DFT results

DFT (PBEsol) gives LiMgSeCl [R3m] (remark: without LO-TO splitting) a top zone-centre optical mode of 354 cm-1. r2SCAN meta-GGA predicts that TiAuIn₂ [P4/mmm, tetragonal] (remark: without LO-TO splitting) has a top zone-centre optical mode of 226 cm-1. rigid-ion Morse (force field) predicts that delafossite ScCuO2 [R-3m] (+0.5% biaxial strain in the (11-20) plane) (remark: without LO-TO splitting) has a top zone-centre optical mode of 804 cm-1. PET-OMat-S (machine-learned potential) gives Ag₂CdSiSeTe₃ [Cm, monoclinic] (-2.4% (100) biaxial strain) (remark: without LO-TO splitting) a top zone-centre optical mode of 366 cm-1. DFT (PBEsol) gives Mg₃Ir₂RhGa₃ [P-62m, hexagonal] (remark: without LO-TO splitting) a top zone-centre optical mode of 302 cm-1. r2SCAN meta-GGA predicts that SrCaNI [P-3m1, trigonal] ((0001)-plane biaxial strain: -1.5%, cell clamped out of plane) (remark: without LO-TO splitting) has a top zone-centre optical mode of 460 cm-1. r2SCAN meta-GGA predicts that InAlGa₂S₆ [Cm, monoclinic] (remark: without LO-TO splitting) has a top zone-centre optical mode of 398 cm-1. PET-OMAD-S (machine-learned potential) gives LaCuOS [P4/nmm] (remark: without LO-TO splitting) a top zone-centre optical mode of 402 cm-1. SevenNet-l3i5 (machine-learned potential) gives LaTlSe2 [R-3m] (on the lattice of SmTlSe2) (remark: without LO-TO splitting) a top zone-centre optical mode of 150 cm-1. r²SCAN+D3(BJ)-ATM gives BaZnBO₃F [P-6, hexagonal] (+3% (11-20) biaxial strain) (remark: without LO-TO splitting) a top zone-centre optical mode of 1244 cm-1. r2SCAN meta-GGA predicts that ScAlN₂ [P4/mmm, tetragonal] (+0.8% (001) biaxial strain) (remark: without LO-TO splitting) has a top zone-centre optical mode of 660 cm-1. DFT (PBEsol) predicts that MgPtPdAl [F-43m, cubic] (remark: without LO-TO splitting) has a top zone-centre optical mode of 317 cm-1. DFT (PBEsol) gives AlB₂PAs₂ [Imm2, orthorhombic] (P = 15 GPa) (remark: without LO-TO splitting) a top zone-centre optical mode of 810 cm-1. PET-MAD-S 1.6+D3(BJ) (machine-learned potential) gives LaSc2H3At6 [Cm] (remark: without LO-TO splitting) a top zone-centre optical mode of 976 cm-1. DFT (PBEsol) predicts that Ti₂MoPt [Fm-3m, cubic] (remark: without LO-TO splitting) has a top zone-centre optical mode of 268 cm-1. DFT (PBEsol) predicts that WNi₃Cu₂ [P4/mmm, tetragonal] (remark: without LO-TO splitting) has a top zone-centre optical mode of 282 cm-1. rev-vdW-DF2 predicts that GeSiC₂ [P-6m2, hexagonal] (remark: without LO-TO splitting) has a top zone-centre optical mode of 913 cm-1. DFT-LDA predicts that Ag₂TeBr₆ [R-3, rhombohedral] (in the Ag₂TeCl₆ lattice) (remark: without LO-TO splitting) has a top zone-centre optical mode of 207 cm-1. r2SCAN meta-GGA predicts that HgCd₃ZnTe₅ [R3m, rhombohedral] (remark: without LO-TO splitting) has a top zone-centre optical mode of 180 cm-1. PET-OMAD-S (machine-learned potential) predicts that BeCdSi₂As₄ [I-4, tetragonal] (remark: without LO-TO splitting) has a top zone-centre optical mode of 489 cm-1. PET-OMAD-S (machine-learned potential) predicts that Cu₂CdGeTe₂Se₂ [C2, monoclinic] (remark: without LO-TO splitting) has a top zone-centre optical mode of 241 cm-1. DFT-LDA predicts that MgZn₃S₄ [P3m1, trigonal] (remark: without LO-TO splitting) has a top zone-centre optical mode of 398 cm-1. BEEF-vdW predicts that Pb₂Se₃S [Fmm2, orthorhombic] (remark: without LO-TO splitting) has a top zone-centre optical mode of 348 cm-1. r2SCAN meta-GGA predicts that LaLiSTe [R-3m, rhombohedral] (remark: without LO-TO splitting) has a top zone-centre optical mode of 312 cm-1. DFT (PBEsol) predicts that LiSrP [P-6m2, hexagonal] ((11-20)-plane biaxial strain: +2.4%, cell clamped out of plane) (remark: without LO-TO splitting) has a top zone-centre optical mode of 418 cm-1. HSE06 hybrid DFT gives Nb4Co3Ir [I4/mmm] (-4.5% uniaxial strain along [110]) (remark: without LO-TO splitting) a top zone-centre optical mode of 282 cm-1. r2SCAN meta-GGA gives K₂H₂S [C2/c, monoclinic] (remark: without LO-TO splitting) a top zone-centre optical mode of 4229 cm-1. r²SCAN+D3(BJ) gives HfSnPtS₆ [P3m1, trigonal] (remark: without LO-TO splitting) a top zone-centre optical mode of 368 cm-1. r²SCAN+D3(BJ) predicts that mercurous nitrite (HgNO₂) [P2₁/c, monoclinic] (P = 1.5 GPa) (remark: without LO-TO splitting) has a top zone-centre optical mode of 1416 cm-1. Stillinger-Weber (force field) gives Hg₆ZnS₂Se₅ [R3m, rhombohedral] (strained +1.12% in shear between [0001] and [1-100]) (remark: without LO-TO splitting) a top zone-centre optical mode of 339 cm-1. DFT (PBEsol) predicts that Mn₂CSb [P6₃/mmc, hexagonal] (remark: without LO-TO splitting) has a top zone-centre optical mode of 589 cm-1. r2SCAN meta-GGA predicts that Al₄Se₃S₂ [C2/m, monoclinic] (remark: without LO-TO splitting) has a top zone-centre optical mode of 365 cm-1.